We ran r2SCAN+rVV10 on SiH3(NMe2) adsorbed on TiN(111), with a full layer of F in the places of the next N (undissociated, 1.08 molecules/nm²) (remark: an idealized termination) and found that its shortest nonbonded distance from adsorbate N to surface Ti is 3.80 Å.